With PET-MAD-S 1.6 (machine-learned potential), we obtain for Ba2Au3Ga (space group Pmm2) a bulk modulus B_0 of 50 GPa.
Calculations on BaMg2O3 (space group Immm) (at 4 GPa) with r2SCAN+D3(BJ) yield a calculated band gap of 3.7 eV.
With PET-OMat-S (machine-learned potential), we obtain for tetragonal SnCeMg (space group I4/mmm) (+3% biaxial (100) strain at constant perpendicular cell length) an E(ε) − E(0) of 15.86 meV/atom and a mean in-plane stress σ_∥ (positive = tensile) of 2.829 GPa.
Calculations on hexagonal AlNiY (space group P-62m) with OFR2 yield a density of states within about 0.2 eV of the Fermi energy of 0.790 states/eV per atom.
Calculations on rhombohedral BiK2LiF6 (space group R-3) with HISS yield an electron effective mass m* of 1.70 m₀.
With B1WC, we obtain for monoclinic HgCs2Po2 (space group C2/m) (+0.5% [001] uniaxial strain) a calculated minimum direct band gap of 1.919 eV.
With HSE06, we obtain for SnGe3Si2N8 (space group R3m) a calculated band gap of 3.4 eV.
Calculations on rock-salt radium selenide (space group Fm-3m) with SCAN+rVV10 yield a calculated band gap of 2.5 eV.
With PBEsol, we obtain for hexagonal Ni3Ge (space group P63/mmc) (+2.4% [1-100] uniaxial strain) a softest optical mode frequency at q = 0 (negative if unstable) of 34.29 cm-1.
Calculations on monoclinic Li2TeS3 (space group Cc) with r²SCAN (remark: doubtful: it relaxed to a cell whose proportions differ from the given one's by over 8%) yield a m_h* (harmonic average over directions) of 1.191 m₀, a Hill shear modulus of 12.76 GPa, an E_VRH of 29.98 GPa, a polycrystalline Poisson's ratio ν (Hill average) of 0.175 and a longitudinal acoustic velocity (polycrystalline average) of 3.252 km s⁻¹.
With r2SCAN+SOC, we obtain for CaAg2GaGe (space group I4mm) a density of states within about 0.2 eV of the Fermi energy of 0.395 states/eV per atom.
Calculations on HgN2 (space group C2/m) with PBEsol (remark: without LO-TO splitting) yield an ω_max(Γ) of 2420 cm-1.
With PBEsol, we obtain for monoclinic In2Ba3P4 (space group C2/c) a volume of 29 Å³/atom.
With PBEsol, we obtain for tetragonal Pd2PtMg (space group P4/mmm) a bulk modulus B_0 of 170 GPa.
With PET-OMAD-S (machine-learned potential), we obtain for tetragonal ZnPtMo (space group P4mm) a Hill shear modulus of 86.69 GPa, an E_VRH of 225.4 GPa, a second-order elastic constant C11 of 381.1 GPa, a second-order elastic constant C12 of 100.6 GPa, a second-order elastic constant C13 of 140.3 GPa and a second-order elastic constant C33 of 214.7 GPa.
Calculations on AgNiP (space group F-43m) with PBEsol (remark: without LO-TO splitting) yield an ω_max(Γ) of 281 cm-1.